{"compound": "Cd2S3SeZn2", "space_group": "P3m1", "system": "at the lattice parameters of Mg2Zn2S3Se", "method": "GLLB-SC", "hole eff. mass (directional harmonic avg.) [m₀]": 0.419}